Simulation summary

Q: What does LAK give for Th2NBiO in I-4m2, tetragonal?
A: The atomic volume is 22.6 Å3/atom.

Task: estimate the r2SCAN result for LaNiCuSi2 in P4/nmm, tetragonal.
Answer: atomic volume 16.5 Å3/atom

Q: What does PBEsol+DMFT give for Hf substituting for La in LaPd2Au in Pmma (1 in 8)?
A: The largest long-lived d-shell local moment in the paramagnetic state is 0.011 μ_B.

Task: estimate the PBEsol result for a (100) slab of BaMgAgGe2 in I-4m2, tetragonal (thickness t = 9.0 Å).
Answer: work function Φ 3.40 eV

Task: estimate the HSEsol result for Mg substituting for Ag in AgCu4AuSn2 in Amm2 (1 in 4).
Answer: density of states N(E) averaged over approximately EF ± 0.4 eV 0.205 states/eV per atom

Q: What does r2SCAN give for PbMgSnSe3 in C2, monoclinic?
A: The atomic volume is 26.0 Å3/atom.

Task: estimate the MACE-MPA-0 (machine-learned potential) result for Pt3BSi8P6 in P1, triclinic (near configuration).
Answer: binding energy Eb of the defect pair (negative for attraction) 0.192 eV

Task: estimate the MGGAC result for the neutral Sr self-interstitial in SrCaTi2N4 in P4mm, tetragonal (32 atoms per supercell) (remark: doubtful: the moment doesn't fit the electron count, so bands are partly filled on this k-mesh).
Answer: cell spin magnetic moment 0.642 μ_B and largest single-site spin moment (m_max) 0.074 μ_B